Simulation summary

## monoclinic La2Fe2Al2C in C2/m, (010) surface plane, thickness t = 8.4 Å
PBEsol results
density of states within about 0.2 eV of the Fermi energy: 0.977 states/eV per atom

## monoclinic MnCu2Zn6 in C2/m, (010) surface plane, thickness t = 3.8 Å
PBEsol results
remark: not the ground state
density of states within about 0.2 eV of the Fermi energy: 0.491 states/eV per atom
maximum local spin moment: 3.611 μ_B